Simulation summary

Within r2SCAN+rVV10, a C atom (bonded to 3 H and O) of intact adsorbed MeOH on bare a-InGaZnO4 (θ = 0.86 nm⁻²) (remark: one small patch, and a learned potential made the glass) is found to have a bond distance R(C–H) of 1.09 Å, a bond distance R(C–O) of 1.44 Å and a height h above the top non-H atom of the adsorbate-free slab of 1.3 Å.
isolated Cu_ad on Co(0001) with a 1/4 ML S adlayer was studied in RPBE (remark: the same calculation in r2SCAN+rVV10 missed its lab check on metal adatoms; the added element's arrangement is assumed), where its Ead, free-atom reference (negative for exothermic adsorption) equals -2.713 eV.